Simulation summary

formula  symmetry  method  formation enthalpy [eV/atom]
Co3Al  Fm-3m  DFT-r2SCAN  -0.23
cubic Fe₂LaBaO₆  Fm3̄m  DFT-r2SCAN  -2.47
orthorhombic VCrO₃  Cmcm  r2SCAN+U  -2.23
tetragonal CoFeB  P4/mbm  DFT-r2SCAN  -0.21